Computed values

tetragonal intermetallic SrZnBi2 in #139, neutral missing strontium atom, 32-atom cell, from the pure elements by optB88-vdW (remark: doubtful: it includes the strain energy of another functional's geometry) -> formation energy 2.7 eV
monoclinic scandium hafnium nitride ScHf5N6 in #12, neutral missing hafnium atom (site 3 of 3), 36-atom cell, from the pure elements by r2SCAN (remark: doubtful) -> formation energy 1.6 eV
trigonal intermetallic Y3NiIn5 in #157, neutral missing indium atom (12-fold site), 27-atom cell, from the pure elements by PET-MAD-S 1.6 (machine-learned potential) -> formation energy 1.9 eV
tetragonal intermetallic HfNbIn in #107, neutral hafnium-on-indium antisite defect, 27-atom cell, from the pure elements by r2SCAN -> formation energy 0.1 eV
monoclinic intermetallic Ir2Ga in #10, neutral hydrogen interstitial, 24-atom cell, Ga-rich by rev-vdW-DF2 (remark: doubtful: it includes the strain energy of another functional's geometry) -> formation energy 0.7 eV
monoclinic sodium bismuth indium selenide Na2BiInSe4 in #10, neutral missing sodium atom (site 2 of 2), 32-atom cell, from the pure elements by LDA (remark: doubtful: it includes the strain energy of another functional's geometry) -> formation energy 2.9 eV
Cs2KRhF6 in Fm-3m, neutral Cs-on-K antisite, 40-atom cell, from the pure elements by r2SCAN -> formation energy 1.1 eV
trigonal Sn3Ge12Si in #156, neutral missing tin atom (site 3 of 3), 48-atom cell, from the pure elements by vdW-DF-cx (remark: doubtful: it includes the strain energy of another functional's geometry) -> formation energy 1.2 eV
tetragonal Cd2ZnSeTe2 in #119, neutral tellurium-on-selenium antisite defect, 30-atom cell, from the pure elements by MACE-MPA-0 (machine-learned potential) -> formation energy 0.3 eV
orthorhombic La4NP2Bi in #63, neutral missing phosphorus atom, 32-atom cell, from the pure elements by MACE-MPA-0 (machine-learned potential) -> formation energy 3.1 eV
Sc2GaAl5N8 in Cm, neutral Al vacancy (site 4 of 4), 64-atom cell, from the pure elements by r2SCAN -> formation energy 9.0 eV
tetragonal intermetallic Ti2Ni2Ga in #127, neutral gallium-on-titanium antisite defect, 30-atom cell, from the pure elements by PBEsol -> formation energy 0.7 eV